We ran SCAN+rVV10 on In3GaAl2As5P in Cm, #8 and found that its directional harmonic mean hole mass ⟨1/mh*⟩⁻¹ is 0.146 m0. We ran PBEsol on Pd3Zn2O8 in C2/m, #12 and found that its directional harmonic mean hole mass ⟨1/mh*⟩⁻¹ is 2.664 m0, its modulus of rigidity (Hill average) is 27.93 GPa, its Young's modulus (Voigt–Reuss–Hill average) is 78.67 GPa, its VRH Poisson's ratio is 0.408 and its vL (polycrystal) is 5.226 km/s.